{"formula": "monoclinic ZrO2", "sg": "P21/c", "case": "Ni on Zr's site, charge +1, spin 1/2, about C1 symmetry, nucleus: Zr with 7 O at 2.04 to 2.42 Å, 2.42 Å from the atom with the most spin", "xc": "HSE06", "remark": "hardly checked against measurements for such a metal; a lower, rearranged state exists; the isotropic part is numerically unsure by about 3 MHz; the isotropic part lacks core polarization", "⁹¹Zr Fermi contact term A_iso [MHz]": 6.18}
{"formula": "HfZrO4", "sg": "Pc", "case": "Ga on Hf's site next to interstitial H, polar orthorhombic phase, Hf and Zr in alternate (001) planes, charge -1, spin 1/2, about C1 symmetry, nucleus: Zr with 7 O at 2.03 to 2.28 Å, 3.28 Å from the atom with the most spin", "xc": "HSE06", "remark": "this charge is never the stable one; the isotropic part is numerically unsure by about 3 MHz; the isotropic part lacks core polarization", "⁹¹Zr Fermi contact term A_iso [MHz]": -2.75}